| Formula | Space group | Functional | Result |
|---|---|---|---|
| CdMg2S5Zn2 | I-4m2, #119 | r²SCAN+D3(BJ)-ATM | formation energy from the elements -1.25 eV atom⁻¹ |
| F3Na | R-3m, #166 | DFT (PBEsol) | calculated electronic band gap 2.14 eV |